* the reactant complex of the gas-phase abstraction Al(CH3CH(CH3)O)(CH3)2 + OH → Al(CH3CH(CH2)O)(CH3)2 + H2O, doublet: ωB97X-D3(BJ) r(C–H) of the scissile bond 1.10 angstrom, Mayer bond order (MBO) of the C–H bond cleaved during the reaction 0.96, O-H bond distance (bond that forms during the reaction) 2.77 angstrom, O-H Mayer bond order (bond formed by the reaction) 0.00
* the reaction CH3CH2CH3* → CH3CH2CH2* + H* on Al-terminated θ-CuAl2(001): rev-vdW-DF2 C-H bond length in the transition state (breaking bond) 1.50 angstrom, abs(ν_imag) at the TS, rigid slab 1335 cm-1, net Bader charge of the adsorbate at the transition state -0.86 e, change in forward activation energy on including zero-point energy -0.16 eV
* the gas-phase reaction SnMe3(SH) → SnMe3 + SH: a collision-limit estimate on PBE0-D3(BJ) (remark: not checked against measurements) upper bound on log10(k∞/s⁻¹) at 200 °C -18.3, upper bound on log10(k∞/s⁻¹) at 300 °C -12.1, upper bound on log10(k∞/s⁻¹) at 400 °C -7.7
* the reaction CH4* → CH3* + H* on Ru(10-11): r2SCAN+rVV10//rev-vdW-DF2 (remark: not checked against measurements) reaction energy for separately adsorbed reactants and products -0.84 eV
* XeF2 on NH-terminated TiN(111), with 1 ML NH in the next-layer N sites, coverage 1.08 per nm², reacted: split into Xe (unbound) and 2 × F (on Ti), 2 Xe-F bonds opened: r2SCAN+rVV10 (remark: an idealized termination) net atomic (Bader) charge on the original adsorbate atoms -1.39 e, ΔΦ 1.46 eV
* slab model of the orthorhombic Pca21 HfO2 (001) surface (free-standing, 6 cation layers), polarization axis c, -1.5% applied biaxial strain, 1 OH⁻ bound to the positively poled surface and as many H⁺ to the negatively poled one per 25 Å² cell: r2SCAN+rVV10 (remark: not checked against measurements) cation sublattice layer spacing L1–L2 (L1 at the positive face of the polarization P) 2.458 angstrom, cation sublattice layer spacing L2–L3 (L1 at the positive face of the polarization P) 2.536 angstrom, cation sublattice layer spacing L3–L4 (L1 at the positive face of the polarization P) 2.535 angstrom, cation sublattice layer spacing L4–L5 (L1 at the positive face of the polarization P) 2.552 angstrom, cation sublattice layer spacing L5–L6 (L1 at the positive face of the polarization P) 2.523 angstrom
* bimolecular gas-phase insertion step SiF2 + MoCl5 → Mo(SiClF2)Cl4: ωB97X-D3(BJ) q_Hirshfeld(Mo) in the product 0.52 e, q_Hirshfeld(Si) in the product 0.37 e
* gaseous Bi(SiH3)3, name: tris(silyl)bismuth: ωB97X-D3(BJ) central atom–ligand distance d(Bi–Si) 2.598 angstrom, Si–Bi–Si angle 86 °
* P21/c Hf0.5Zr0.5O2 with 3.12% of the cations replaced by Al and 3.12% by Ta, stress-free, Hf15Zr15AlTaO64 SQS supercell, one configuration: r²SCAN (remark: not checked against measurements) E − E_Pca2_1 -56.9 meV per formula unit
* Hf (P63/mmc), slip by 1/3[-12-10] on the (10-11) plane: RPBE on r2SCAN geometries (remark: not checked against measurements) unstable stacking fault energy γ_usf with in-plane relaxation also allowed 786 mJ/m²
* CH2NH on Si-terminated RhSi(011) (MnP prototype, axes b < a < c): rev-vdW-DF2 nearest-neighbour C_ads–Si_surf distance 1.96 angstrom, nearest-neighbour N_ads–Si_surf distance 1.83 angstrom, nearest-neighbour N_ads–Rh_surf distance 2.24 angstrom, r(C–H) within the adsorbate 1.10 angstrom, r(C–N) within the adsorbate 1.51 angstrom, r(N–H) within the adsorbate 1.02 angstrom
* gaseous PCl2(NEt2)⁺, doublet, cation of: dichloro(diethylamino)phosphine: ωB97X-D3(BJ) (remark: the ion is at best metastable) ZPVE 3.946 eV